Computed values

Task: estimate the r2SCAN on HSE06 geometries result for a cobalt-for-zirconium substitution (CoZr) in m-ZrO2 (-2 charge state, S = 3/2, symmetry close to C1).
Answer: net unpaired spin on all cobalt atoms combined 2.71 electrons, net unpaired spin on all oxygen atoms combined 0.27 electrons and net unpaired spin on all zirconium atoms combined 0.02 electrons

Task: estimate the PBEsol on HSE06 geometries result for a cobalt-for-silicon substitution (CoSi) in zinc-blende Si0.5Ge0.5 (ordered alloy, q = -1, S = 1, approximately Cs symmetry).
Answer: net unpaired spin on all cobalt atoms combined 1.35 electrons, net unpaired spin on all germanium atoms combined 0.36 electrons and net unpaired spin on all silicon atoms combined 0.29 electrons